First-principles data

r²SCAN+rVV10 gives Na₅At₄Cl (I4/mmm, no. 139) an electron effective mass mn* (density of states) of 0.24 m_0, an effective density of states at the conduction band edge at 300 K of 2.9e+18 per cm³, an E_CB2 − E_CB1 of 1.08 eV, a mh* of 1.5 m_0, a density-of-states mass md* for holes of 5.0 m_0 and a 300 K effective density of valence-band states NV of 2.8e+20 per cm³.
r²SCAN+rVV10 predicts that Rb2Pm2HfSe6 (C2/m) has an electron effective mass mn* (density of states) of 0.89 m_0, an effective density of states at the conduction band edge at 300 K of 2.1e+19 per cm³, an E_CB2 − E_CB1 of 0.26 eV, a mh* of 0.72 m_0, a density-of-states mass md* for holes of 1.4 m_0 and a 300 K effective density of valence-band states NV of 4.2e+19 per cm³.
r²SCAN+rVV10 predicts that Tl₂CdUS₄ (P2/m, no. 10) has an electron effective mass mn* (density of states) of 1.7 m_0, an effective density of states at the conduction band edge at 300 K of 5.8e+19 per cm³, an E(next same-spin CB) − E(lowest CB) of 0.02 eV, an energy of the opposite-spin conduction band minimum above the CBM of 0.43 eV, a mh* of 2.0 m_0 and a density-of-states mass md* for holes of 3.4 m_0.
r²SCAN+U predicts that SrNiF5 (C2/c) has an electron effective mass mn* (density of states) of 9.8 m_0, an effective density of states at the conduction band edge at 300 K of 7.7e+20 per cm³, an E(next same-spin CB) − E(lowest CB) of 1.43 eV, a mh* of 2.6 m_0, a density-of-states mass md* for holes of 7.8 m_0 and a 300 K effective density of valence-band states NV of 5.5e+20 per cm³.
r²SCAN+rVV10 gives GaS (R3m, no. 160) an electron effective mass mn* (density of states) of 1.4 m_0, an effective density of states at the conduction band edge at 300 K of 4.2e+19 per cm³, an E_CB2 − E_CB1 of 0.59 eV, a mh* of 0.53 m_0, a density-of-states mass md* for holes of 1.1 m_0 and a 300 K effective density of valence-band states NV of 3e+19 per cm³.
r²SCAN+rVV10 gives C₁₂H₁₅ClN₂OS (P1̄, no. 2) an electron effective mass mn* (density of states) of 7.3 m_0, an effective density of states at the conduction band edge at 300 K of 4.9e+20 per cm³, an E_CB2 − E_CB1 of 0.00 eV, a mh* of 37 m_0, a density-of-states mass md* for holes of 11 m_0 and a 300 K effective density of valence-band states NV of 9.4e+20 per cm³.
r²SCAN+rVV10 predicts that TlInPaCl₆ (P3̄1c, no. 163) has an electron effective mass mn* (density of states) of 14 m_0, an effective density of states at the conduction band edge at 300 K of 1.4e+21 per cm³, an E(next same-spin CB) − E(lowest CB) of 0.00 eV, an energy of the opposite-spin conduction band minimum above the CBM of 0.34 eV, a density-of-states mass md* for holes of 22 m_0 and a 300 K effective density of valence-band states NV of 2.5e+21 per cm³.
r²SCAN+rVV10 gives Bi₅Al₃Br₁₂ (R3̄c, no. 167) an electron effective mass mn* (density of states) of 6.8 m_0, an effective density of states at the conduction band edge at 300 K of 4.4e+20 per cm³, an E_CB2 − E_CB1 of 0.00 eV, a mh* of 5.6 m_0, a density-of-states mass md* for holes of 11 m_0 and a 300 K effective density of valence-band states NV of 8.9e+20 per cm³.
r2SCAN meta-GGA predicts that Cd₂ZnSnF₈ (Cmmm, no. 65) has an electron effective mass mn* (density of states) of 1.5 m_0, an effective density of states at the conduction band edge at 300 K of 4.8e+19 per cm³, an E_CB2 − E_CB1 of 1.39 eV, a mh* of 1.9 m_0, a density-of-states mass md* for holes of 5.0 m_0 and a 300 K effective density of valence-band states NV of 2.8e+20 per cm³.
r²SCAN+rVV10 gives Mg₃In₂S₆ (R3, no. 146) an electron effective mass mn* (density of states) of 0.29 m_0, an effective density of states at the conduction band edge at 300 K of 3.8e+18 per cm³, an E_CB2 − E_CB1 of 1.77 eV, a mh* of 1.8 m_0, a density-of-states mass md* for holes of 2.8 m_0 and a 300 K effective density of valence-band states NV of 1.2e+20 per cm³.
r²SCAN+rVV10 predicts that Fr₂SnCl₄ (I4/mmm, no. 139) has an electron effective mass mn* (density of states) of 0.85 m_0, an effective density of states at the conduction band edge at 300 K of 2e+19 per cm³, an E_CB2 − E_CB1 of 0.00 eV, a mh* of 0.22 m_0, a density-of-states mass md* for holes of 0.75 m_0 and a 300 K effective density of valence-band states NV of 1.6e+19 per cm³.
r²SCAN+rVV10 predicts that YAgNpS₄ (Imma, no. 74) has an electron effective mass mn* (density of states) of 5.4 m_0, an effective density of states at the conduction band edge at 300 K of 3.2e+20 per cm³, an E(next same-spin CB) − E(lowest CB) of 0.09 eV, a mh* of 3.5 m_0, a density-of-states mass md* for holes of 4.8 m_0 and a 300 K effective density of valence-band states NV of 2.6e+20 per cm³.
r²SCAN+rVV10 gives Cs₃SmP₂S₈ (P2₁/c, no. 14) an electron effective mass mn* (density of states) of 1.4 m_0, an effective density of states at the conduction band edge at 300 K of 4e+19 per cm³, an E_CB2 − E_CB1 of 0.00 eV, a mh* of 2.0 m_0, a density-of-states mass md* for holes of 3.3 m_0 and a 300 K effective density of valence-band states NV of 1.5e+20 per cm³.
r2SCAN meta-GGA gives beta-Y₂NCl₃ an electron effective mass mn* (density of states) of 1.9 m_0, an effective density of states at the conduction band edge at 300 K of 6.4e+19 per cm³, an E_CB2 − E_CB1 of 1.34 eV, a mh* of 2.7 m_0, a density-of-states mass md* for holes of 8.1 m_0 and a 300 K effective density of valence-band states NV of 5.8e+20 per cm³.
r²SCAN+U predicts that ZnNiPt₂O₆ (Cmmm, no. 65) has an electron effective mass mn* (density of states) of 7.5 m_0, an effective density of states at the conduction band edge at 300 K of 5.1e+20 per cm³, an E_CB2 − E_CB1 of 0.04 eV, a mh* of 1.2 m_0, a density-of-states mass md* for holes of 1.2 m_0 and a 300 K effective density of valence-band states NV of 3.2e+19 per cm³.
r2SCAN meta-GGA gives ThFe4P12 (Im-3) an electron effective mass mn* (density of states) of 3.9 m_0, an effective density of states at the conduction band edge at 300 K of 2e+20 per cm³, an E_CB2 − E_CB1 of 0.00 eV, a mh* of 0.33 m_0, a density-of-states mass md* for holes of 0.32 m_0 and a 300 K effective density of valence-band states NV of 4.4e+18 per cm³.